Simulation summary

With DFT (LDA), we obtain for the point defect Sb_Se in hexagonal TiSSe in P-6m2, No. 187 (1 in 8) (remark: doubtful: it includes the strain energy of another functional's geometry) a substitution energy of 1.10 eV.
Calculations on Mg substituting for Ga (site 1 of 6) in Ga6N3P2As in P3m1 (16.7% Mg) with DFT-PBEsol yield a density of electronic states g(E) within roughly 0.4 eV on either side of the Fermi level of 0.161 states/eV per atom.
Calculations on the (010) facet of monoclinic KHS in P21/m, No. 11 (7.3 Å film) with MACE-MPA-0 (machine-learned potential) yield a surface energy γ of 0.23 J/m^2.
Calculations on the (11-20) facet of trigonal ordered GaP0.5As0.5 in P3m1, No. 156 (3.9 Å film) with HSE06@PBE yield a VBM depth below vacuum of 6.08 eV.
Calculations on tetragonal Fe2CoPd in P4/mmm, No. 123 with AM05 yield a density of electronic states g(E) within roughly 0.2 eV on either side of the Fermi level of 0.754 states/eV per atom, a mean Fermi velocity ⟨v_F⟩ of 3.257 10⁵ m/s, a spin polarization around the Fermi energy of -60.85 % and a maximum local spin moment of 2.862 μ_B.
Calculations on the (010) facet of monoclinic ordered Ga0.5Al0.5P0.75As0.25 in Cm, No. 8 (5.9 Å film) with HSE06@PBE yield a conduction band minimum below the vacuum level of 4.30 eV.
With DFT-PBE, we obtain for a sheet of NbWSe4 in Cm (1 layer) an electron work function of 5.35 eV.
With DFT-PBEsol, we obtain for the (11-20) facet of hexagonal delafossite ScCuO2 (4.8 Å film) a conduction band minimum below the vacuum level of 2.13 eV.
Calculations on Cd4ZnS3Se2 in Cm with DFT-HSE06 yield a calculated largest E_g near the Fermi energy of 1.592 eV and a calculated HOMO-LUMO energy gap ΔE_HL of 1.592 eV.
Calculations on the (0001) facet of β-Ge3N4 (4.6 Å film) with DFT (LDA) yield a VBM depth below vacuum of 6.35 eV.
With PET-MAD-S 1.6 (machine-learned potential), we obtain for Al5Sb2As3 in Cm a v_t (polycrystal) of 2.961 km s⁻¹ and a Θ_D (elastic) of 333.1 K.
With revTPSS, we obtain for a two-dimensional (2D) nanosheet of 3R-MoSSe (1 layer) (remark: doubtful: it includes the strain energy of another functional's geometry) a ΔE_f of -0.80 eV atom⁻¹.
With DFT-PBEsol, we obtain for the (010) surface of GeCSi6 in Cm (3.7 Å film) a surface energy γ of 1.02 J/m^2.
With DFT-PBE, we obtain for cubic ZrHO in F-43m, No. 216 a mean atomic volume of 10.6 A^3/atom.
Calculations on tetragonal Mg2SnZrO6 in I4/m, No. 87 with DFT-PBE yield a calculated E_g of 2.23 eV.
Calculations on the (11-20) facet of PbSb2O6-type CaSb2O6 (7.9 Å film) with DFT-PBEsol yield a ⟨d_NN⟩ of 1.994 Å, a vertical distance between the film's topmost and bottommost nuclei of 7.234 Å and a minimum atomic pair distance r_min of 1.869 Å.
With MS2, we obtain for the (11-20) facet of trigonal PbZnSSe in P3m1, No. 156 (7.9 Å film) (remark: doubtful: the cells may differ in a second way, such as a distortion that only some of them made, so their differences needn't come from the stated change) a conduction band minimum below the vacuum level of 3.80 eV.
Calculations on triclinic ordered Mg0.25Zn0.625Cd0.125O in P1, No. 1 with r²SCAN+rVV10 (remark: doubtful: it includes the strain energy of another functional's geometry) yield an energy of mixing ΔE_mix (reference states: MgZn3O4 and MgCd3O4, both in space group Cmc21) of 12.80 meV atom⁻¹.
With DFT (LDA), we obtain for rhombohedral GeBi2Se2Te2 in R3m, No. 160 an elastic tensor component C33 of 54.67 GPa and an elastic tensor component C44 of 36.98 GPa.
Calculations on trigonal Cd2AsCl in P3m1, No. 156 with DFT-PBEsol yield a mean atomic volume of 28.7 A^3/atom.
With DFT-PBEsol, we obtain for Ba2BiNbO6 in I4/m a mean atomic volume of 15.5 A^3/atom.
Calculations on the point defect Li_Mg in antiperovskite MgCNi3 (12.5% Li) with rVV10 (remark: doubtful) yield a density of electronic states g(E) within roughly 0.4 eV on either side of the Fermi level of 0.662 states/eV per atom.
With DFT-PBE, we obtain for the (001) facet of rock-salt ZrN (11.4 Å film) (remark: doubtful: the k-mesh, or the interpolation on it, may be too coarse) an electron work function of 2.29 eV. Experiment gives ZrN (Fm-3m) a work function of 3.9 eV.
Calculations on the (11-20) facet of rhombohedral PbCdTe2 in R-3m, No. 166 (6.5 Å film) with DFT (LDA) yield a surface energy γ of 0.52 J/m^2.